Compound  Symmetry  System  Functional  Result  experiment
orthorhombic Ta3N3SeS2  Pmmn  -  B3LYP  formation enthalpy -1.1 eV/atom  -
orthorhombic PtWCl6  Pmmm  -  r2SCAN+rVV10  formation enthalpy -0.8 eV/atom  -
triclinic SrScCoRuAg  P1  -  r2SCAN  largest atomic magnetic moment 2.08 μ_B; absolute value of the spin polarization at EF 19 %  -
cubic gallia  Im-3m  -  r2SCAN  optical dielectric constant calculated with r2SCAN 3.75  Ga2O3 (β, C2/m): electronic permittivity 3.53
monoclinic Ti2GeWN6  P2_1/c  -  r2SCAN  magnetic moment per atom 0.0 μB per atom  -
TiGeF6  R-3  start: r²SCAN  G0W0@r2SCAN  min. Eg^dir (G0W0, r2SCAN start) 7.84 eV; lowest direct bandgap relative to the fundamental bandgap (one-shot GW from r2SCAN) 0.00 eV  -
monoclinic Sr3CoNbN4  C2/c  -  r2SCAN  formation enthalpy -0.9 eV/atom  -
orthorhombic LaRh2Al5  Immm  -  r2SCAN  theoretical E_gap 0.0 eV  -
BiGaO3  Pnma  -  r2SCAN  optical dielectric constant calculated with r2SCAN 6.18  -
tetragonal Th2GaAs  I4_1/amd  -  r2SCAN+rVV10  bulk modulus 93 GPa  -
FeB3  P21/m  -  PBEsol  formation enthalpy -0.3 eV/atom  -
CrBC  Pnma  no spin  r2SCAN  mean atomic volume 7 Å^3/atom  -